Calculated properties

amorphous SiO2 with 4.1 OH per nm², reaction O-[C4H12NSi]* + Ru(dmpd)2 → O-Ru(dmpd)* + [C4H12NSi]dmpd (Ru(dmpd)2 = bis(2,4-dimethylpentadienyl)ruthenium) at a full inhibitor layer of bis(dimethylamino)dimethylsilane (bound by SiMe2(NMe2)2 + H* → SiC4H12N* + C2H7N; 2.1 per nm²), 1.45 nm² cell by r²SCAN+rVV10 (remark: a spectator ligand has slipped on or left its metal; one patch of a glass that a learned potential made; the slab has a lower form) => Bader partial charge on the reacting O atom in the transition-state structure -1.61 e, Bader partial charge on the reacting Si atom in the transition-state structure 3.00 e, Bader partial charge on the reacting Ru atom in the transition-state structure 0.79 e, Bader partial charge on the reacting C atom in the transition-state structure -0.43 e